At the MACE-MPA-0 (machine-learned potential) level, Y3AuZn2AlGa2 (#38) shows a bulk modulus of 79 GPa.

At the MACE-MPA-0 (machine-learned potential) level, YSiGeTaO8 (I-4m2) shows a bulk modulus of 179 GPa.

According to PBEsol, BaIn2P2 (#12) has a bulk modulus of 53 GPa.

According to PBEsol, Sr2ZnO3 (#71) has a bulk modulus of 101 GPa.

According to PBEsol, IrCu (P4/nmm) has a bulk modulus of 246 GPa.

At the SevenNet-0 (machine-learned potential) level, ZnGaSnSb3 (Imm2) shows a bulk modulus of 41 GPa.

At the PET-OMat-S (machine-learned potential) level, LaPd2SbP (#129) shows a bulk modulus of 103 GPa.

At the PET-MAD-S 1.6 (machine-learned potential) level, TiCu2Ag2Al (#38) shows a bulk modulus of 123 GPa.

At the r2SCAN level, CrCoNi2 (#123) (remark: doubtful) shows a bulk modulus of 200 GPa.

According to MACE-MPA-0 (machine-learned potential), Ti7Cu3Al4 (P4mm) has a bulk modulus of 124 GPa.

At the SevenNet-0 (machine-learned potential) level, Zr4NbZn3 (P4/mmm) (remark: doubtful: it relaxed to a cell whose proportions differ from the given one's by over 8%) shows a bulk modulus of 98 GPa.

According to HSE06, AgAlSTe (#9) has a bulk modulus of 53 GPa.

According to PBEsol, Cs2CuAuBr6 (#139) has a bulk modulus of 16 GPa.

At the PET-OMat-S (machine-learned potential) level, Ta2V2CN3 (P3m1) shows a bulk modulus of 207 GPa.

At the PBEsol level, CaAg2Zn2 (I4/mmm) shows a bulk modulus of 68 GPa.

According to PET-OMat-S (machine-learned potential), Fe4Ir7Ni (#164) has a bulk modulus of 153 GPa.

According to MACE-MPA-0 (machine-learned potential), CaVAs2O8 (#12) has a bulk modulus of 62 GPa.

According to PBEsol, Au2CuSn3 (#182) has a bulk modulus of 93 GPa.

According to MACE-MPA-0 (machine-learned potential), Ti4CrWGa4 (P4/m) has a bulk modulus of 137 GPa.

At the PBEsol level, BaCaPt (P4/nmm) shows a bulk modulus of 38 GPa.

According to MACE-MPA-0+D3(BJ) (machine-learned potential), GaAlSe3 (#12) has a bulk modulus of 28 GPa.

According to PET-OMat-S+D3(BJ) (machine-learned potential), AlGa4N3As2 (#1) has a bulk modulus of 114 GPa.

According to PBEsol, Ti3Cu2Al4 (#12) has a bulk modulus of 128 GPa.

At the HSE06 level, Ba2AuAs (#225) shows a bulk modulus of 37 GPa.